Zn<sub>4</sub>Cd<sub>4</sub>S<sub>4</sub>Se<sub>3</sub>Te in Pm, no. 6 by PBEsol (remark: doubtful: it includes the strain energy of another functional's geometry) -> formation energy from the elements -0.6 eV per atom
GeSi<sub>5</sub> in Imm2, no. 44 by PET-MAD-S 1.6 (machine-learned potential) -> formation energy from the elements 0.0 eV per atom